When tetradymite-type Sb2Te2Se [R-3m, #166] is calculated with PBE+D3, the ΔH_f is -0.2 eV per atom.